Computed values

## CaBePH (P6$_{3}$mc)
r²SCAN results
net magnetic moment μ: 0.0 μB per atom

## SrNF (P-3m1)
rev-vdW-DF2 results
net magnetic moment μ: 0.0 μB per atom

## NBrCl$_{2}$ (Pmm2)
r2SCAN+D4 results
nuclear quadrupole resonance frequency of ⁷⁹Br: 474.96 MHz

## MoSeS (molybdenum sulfoselenide) (P6$_{3}$mc)
HSE06+D3 results
enthalpy of formation: -0.9 eV atom⁻¹

## AlIrS (P2$_{1}$3)
r²SCAN results
calculated electronic band gap: 0.0 eV

## NaAsF6 (Cm)
r²SCAN results
calculated lowest direct bandgap: 6.58 eV

## tetragonal rutile tin(IV) oxide, temperature: 300
Boltzmann equation in PET-MAD, on a structure that the potential relaxed and DFT didn't results
directionally averaged lattice contribution to the thermal conductivity at room temperature (MLFF + BTE): 44.91 W/mK
highest principal lattice thermal conductivity at room temperature from the Peierls–Boltzmann equation with a machine-learned force field: 59.82 W/mK
lowest directional lattice thermal conductivity at room temperature from the Boltzmann transport equation with a machine-learning interatomic potential: 37.46 W/mK
κ$_{L}$ anisotropy (max/min) at room temperature from the phonon BTE with an ML potential: 1.60
direction-averaged LTC in the isotopically pure limit at room temperature (MLP-based phonon BTE): 47.64 W/mK
average phonon broadening relative to mode frequency at room temperature from the BTE with a machine-learning force field: 0.7 %
experiment: thermal conductivity = 0.29 W/(cm K)

## TaO$_{2}$(ClO$_{2}$) (P2$_{1}$)
r2SCAN+rVV10 results
low-frequency dielectric constant: 28

## Ca$_{2}$Mg$_{2}$Pd (I4/mmm)
r²SCAN results
integrated solar absorptance A$_{sol}$ of an optically flat surface: 25 %
−Re(ε)/Im(ε) at a wavelength of 532 nm: 1.28
reflectance (532 nm): 72 %
daylight transmittance at a film thickness of 10 nm: 37 %
reflectance contrast between polarisations at 532 nm: 4 points

## MgPt2Si (P-6m2)
r²SCAN results
crystal density: 10.92 g/cm3
cohesive energy per atom: 5.08 eV atom⁻¹
density of states at the Fermi level: 0.261 per eV per atom

## NaAlSiS4 (I-4)
r²SCAN results
remark: without LO-TO splitting
maximum zone-center phonon frequency (no LO-TO splitting): 518 cm-1

## CaLu$_{2}$Te$_{4}$ (P2/m)
r2SCAN+rVV10 results
m$_{e}$*: 0.36 mₑ

## PbIBr (Pnma)
r2SCAN+rVV10 results
maximum phonon frequency ω$_{max}$ at the Gamma point (no NAC): 135 cm-1
frequency of the most intense Raman mode in the 120–400 cm⁻¹ range: 125 cm-1
dS/dΩ of the strongest Raman line within 120–400 cm⁻¹: 834.5 10⁻⁹ per cm and steradian
combined scattering efficiency of all Raman peaks from 120 to 400 cm⁻¹ (longitudinal optical phonons omitted): 948.6 10⁻⁹ per cm and steradian
integrated intensity of the strongest Raman peak between 120 and 400 cm⁻¹ relative to the whole spectrum: 12 %

## Ba$_{2}$BiScO$_{6}$ (Fm$\bar{3}$m)
r²SCAN results
enthalpy of formation: -2.7 eV atom⁻¹

## ScRhH (P4/mmm)
GGA-PBEsol results
crystal density: 7.01 g/cm3
density of states at the Fermi level: 0.30 per eV per atom

## ThCoSi (P4/nmm)
r²SCAN results
crystal density: 9.26 g/cm3
cohesive energy per atom: 5.78 eV atom⁻¹
density of states at the Fermi level: 0.507 per eV per atom